Simulation summary

With r²SCAN, we obtain for cleavage on the (11-20) plane of Zr [P63/mmc] (cut between atomic planes 1.62 Å apart) (remark: r2SCAN probably overstates the clean faces' magnetism) a rigid separation energy (at a rigid opening of 0.15 Å) of 0.060 J/m², a rigid separation energy (at a rigid opening of 0.3 Å) of 0.211 J/m², a rigid separation energy (at a rigid opening of 0.45 Å) of 0.414 J/m², a rigid separation energy (at a rigid opening of 0.6 Å) of 0.646 J/m², a rigid separation energy (at a rigid opening of 0.8 Å) of 0.986 J/m² and a rigid separation energy (at a rigid opening of 1.05 Å) of 1.411 J/m². With ωB97X-D3(BJ), we obtain for the homogeneous gas reaction in which RhCl3 and SiH2I2 swap ligands to yield RhCl2I and SiH2ClI (remark: a ground state's spin is unsure) an activation entropy at 298 K and 1 bar (from separated reactants, triplet path) of -173.4 J/(mol K) and a zero-point contribution to the activation enthalpy (from separated reactants, triplet path) of 3.4 kJ/mol. With rev-vdW-DF2 on r2SCAN+rVV10 geometries, we obtain for the reaction Si-C + CH3OH → Si-OCH3 + H-C of one molecule with one Si-C bond in hydrogenated amorphous silicon carbide (SiC:H) with 42% H (modelled as Si40C44H60) (at one 1.91 Å bond picked for a low transition state, with the attacked Si bonded to 1 H and 3 C, and the leaving C to 1 H and 3 Si at angles of 101°, 103° and 131° to the bond) (remark: barely checked against measurements; the glass is a bond-switching model; probably about 0.2 eV too low, to judge by coupled cluster on molecules) a transition-state energy (relative to the free gas and the empty glass) of 1.41 eV and an activation barrier (from the molecule's lowest state beside the bond) of 0.99 eV. Calculations on hydrolysis of the Si–O bond in the SiO<sub>2</sub> cluster model Si(OSiH<sub>3</sub>)F<sub>2</sub>-OSiH<sub>3</sub> by H2O in aqueous solution (associative pathway in pure water, 4 extra explicit H2O) with ωB97M-V/SMD//B3LYP-D4 (remark: this method missed its lab check) yield an electronic energy of the reactant complex relative to the separated reactants of -33.2 kJ/mol, an electronic energy of the first transition state relative to the separated reactants (Si-O forms) of -25.3 kJ/mol, an electronic energy of the first intermediate relative to the separated reactants (adduct) of -41.7 kJ/mol, an electronic energy of the second transition state relative to the separated reactants (H transfer) of -32.0 kJ/mol, an electronic energy of the second intermediate relative to the separated reactants (adduct) of -47.0 kJ/mol and an electronic energy of the third transition state relative to the separated reactants (2 H transfers) of -19.1 kJ/mol. With ωB97M-V/C-PCM//B3LYP-D4, we obtain for the aqueous cleavage of the Si-H bond of Si-H on the dimer of a nine-atom cage cut from Si(100) and capped with H (a cluster model of silicon) by HF2⁻ with NH4⁺ (3 additional explicit water molecules, 1 M preassociated etchant, associative pathway) (remark: this method missed its lab check) a Gibbs energy barrier at 25 °C (largest rise from the reactants or any minimum reached first) of 121.8 kJ/mol and a log10 of the Eyring rate per bond in s⁻¹ (25 °C, 1 mol/L of preassociated etchant) of -8.6. With r²SCAN, we obtain for an In atom (neighbours O at 2.10, 2.19, 2.21 and 2.28 Å; H at 1.81 Å; nearest metal In at 3.02 Å; 1.81 Å from the defect) at an O vacancy holding two H (charge 0; as two H on metals; the missing O was bonded to 4 In; nearest metals In at 2.1 Å, In at 2.3 Å, In at 2.4 Å, In at 2.8 Å and Zn at 3.7 Å) in indium zinc oxide (amorphous, 2 In per 1 Zn) (remark: such values missed their lab check, which had only other elements; a learned potential made the glass) a quadrupole coupling C_Q of ¹¹⁵In of -259 MHz and a field-gradient asymmetry η of 0.64. With harmonic transition-state theory on rev-vdW-DF2, we obtain for the reaction HfCp(NH)Cl2* → HfCpNCl2* + H* on Hf/N-terminated HfN(100) (remark: this method missed its lab check on barriers; the barrier may be too low, as DFT didn't follow the whole path) a log10 of the forward rate constant in s⁻¹ (200 °C) of -1.5, a log10 of the forward rate constant in s⁻¹ (300 °C) of 1.1, a log10 of the forward rate constant in s⁻¹ (400 °C) of 3.0 and a log10 of the backward rate constant in s⁻¹ (300 °C, per site at unit coverages) of 4.4. Calculations on the gas-phase reaction MoO2(acac)2 + cyclo[NHSiH2NHSiH2] → MoO(cyclo[NSiH2NHSiH2])(acac)2(OH) (second reactant: a molecular model of a silazane ring of two Si; surface modeled: silicon nitride; acac: acetylacetonate) with ωB97X-V yield a Hirshfeld charge on the Mo in the product of 0.98 e.